Calculated properties

Compound	Symmetry	Functional	Result
WFe<sub>5</sub>Al<sub>2</sub>	I4/mmm	r2SCAN	field gradient Vzz (W) -2.66 ×10²¹ V/m²; field gradient's asymmetry (W) 0.13; field gradient Vzz (Al) -0.91 ×10²¹ V/m²; field gradient's asymmetry (Al) 0.06; quadrupole coupling size (Al) 3.21 MHz; highest NQR line (Al) 0.963 MHz
Ru<sub>5</sub>GaAl<sub>6</sub>	Immm	r2SCAN	field gradient Vzz (Ga) 6.76 ×10²¹ V/m²; field gradient's asymmetry (Ga) 0.63; quadrupole coupling size (Ga) 27.9 MHz; highest NQR line (Ga) 14.9 MHz
NiRu4Al5	P4/mmm	r2SCAN	field gradient Vzz (Ni) -3.48 ×10²¹ V/m²; field gradient's asymmetry (Ni) 0.00; quadrupole coupling size (Ni) 13.6 MHz; highest NQR line (Ni) 6.82 MHz
lead hydroxychloride	C2/m	r2SCAN+rVV10	field gradient Vzz (H) 4.25 ×10²¹ V/m²; field gradient's asymmetry (H) 0.01; quadrupole coupling size (H) 0.294 MHz; highest NQR line (H) 0.221 MHz; field gradient Vzz (Cl) 3.82 ×10²¹ V/m²; field gradient's asymmetry (Cl) 0.65
ScCmO<sub>3</sub>	Pnma	r2SCAN	field gradient Vzz (Sc) -0.95 ×10²¹ V/m²; field gradient's asymmetry (Sc) 0.79; quadrupole coupling size (Sc) 5.07 MHz; highest NQR line (Sc) 1.01 MHz
Mg<sub>4</sub>Cu	I4/m	r2SCAN	field gradient Vzz (Mg) 0.58 ×10²¹ V/m²; field gradient's asymmetry (Mg) 0.05; quadrupole coupling size (Mg) 2.81 MHz; highest NQR line (Mg) 0.842 MHz; field gradient Vzz (Cu) -0.67 ×10²¹ V/m²; field gradient's asymmetry (Cu) 0.00
KInZrCl<sub>6</sub>	P-31c	r2SCAN+rVV10	field gradient Vzz (K) 1.01 ×10²¹ V/m²; field gradient's asymmetry (K) 0.00; quadrupole coupling size (K) 1.48 MHz; highest NQR line (K) 0.738 MHz; field gradient Vzz (In) 2.09 ×10²¹ V/m²; field gradient's asymmetry (In) 0.00
CaIr<sub>4</sub>P<sub>3</sub>	P4/mmm	r2SCAN	field gradient Vzz (Ca) -1.41 ×10²¹ V/m²; field gradient's asymmetry (Ca) 0.00; quadrupole coupling size (Ca) 1.39 MHz; highest NQR line (Ca) 0.298 MHz
Ni2CuZn	I4/mmm	r2SCAN	field gradient Vzz (Ni) 0.78 ×10²¹ V/m²; field gradient's asymmetry (Ni) 0.00; quadrupole coupling size (Ni) 3.05 MHz; highest NQR line (Ni) 1.52 MHz; field gradient Vzz (Cu) -1.34 ×10²¹ V/m²; field gradient's asymmetry (Cu) 0.00
Y<sub>2</sub>Pd<sub>9</sub>Sb<sub>3</sub>	C2/c	r2SCAN	field gradient Vzz (Y) -1.93 ×10²¹ V/m²; field gradient's asymmetry (Y) 0.98
V<sub>2</sub>W<sub>2</sub>Al	C2/m	r2SCAN	field gradient Vzz (V) 1.46 ×10²¹ V/m²; field gradient's asymmetry (V) 0.71; quadrupole coupling size (V) 1.83 MHz; highest NQR line (V) 0.372 MHz; field gradient Vzz (W) 12.8 ×10²¹ V/m²; field gradient's asymmetry (W) 0.03
Y<sub>2</sub>NbC<sub>2</sub>	C2/c	r2SCAN	field gradient Vzz (Nb) -10.2 ×10²¹ V/m²; field gradient's asymmetry (Nb) 0.51; quadrupole coupling size (Nb) 79.0 MHz; highest NQR line (Nb) 12.9 MHz; field gradient Vzz (C) 1.04 ×10²¹ V/m²; field gradient's asymmetry (C) 0.69